DFT results

We ran HSE06 hybrid DFT on VNbZnO6 in No. 8 (uniaxially strained by -1% along [100]) and found that its lattice parameter a is 9.446 angstrom, its unit cell dimension b is 3.659 angstrom, its c is 6.568 angstrom, its mass density is 4.814 g/cm³, its mean nearest-neighbour distance is 1.793 angstrom and its shortest O–neighbor distance in the first coordination shell is 1.609 angstrom. When Pd8Sn3 in C2/m is calculated with r2SCAN meta-GGA, the lattice parameter a is 8.612 angstrom, the unit cell dimension b is 4.042 angstrom, the c is 10.77 angstrom, the mass density is 11.22 g/cm³, the mean nearest-neighbour distance is 2.746 angstrom and the conventional unit-cell parameter β is 107.5 °. When manganese distannide in No. 140 is calculated with DFT (PBEsol), the lattice parameter a is 6.496 angstrom, the c is 5.320 angstrom, the mass density is 8.650 g/cm³ and the mean nearest-neighbour distance is 2.732 angstrom. Experiment gives it a = 6.66, c = 5.44 Å (CuAl2 type, X-ray diffraction). When Ge2TeS3 in No. 5 (uniaxially strained by -1% along [010]) is calculated with HSE06 hybrid DFT, the lattice parameter a is 10.80 angstrom, the unit cell dimension b is 5.731 angstrom, the c is 6.135 angstrom, the mass density is 3.713 g/cm³, the mean nearest-neighbour distance is 2.286 angstrom and the shortest Ge–neighbor distance in the first coordination shell is 2.231 angstrom.